Calculated properties

Al₂AsSb in P4̄m2, No. 115 by DFT-PBE → shear sound speed (polycrystalline) 2.996 km/s, θ_D from elastic constants 329.6 K